Computed values

According to LDA, Ba-alloyed rock-salt SrO containing 4 Ba in place of Sr per 16 formula units (one quasi-random cell, stress-free) (remark: not checked against measurements) has a mixing enthalpy at 0 K relative to 0.75 rock-salt SrO + 0.25 rock-salt BaO of 42.7 meV per formula unit.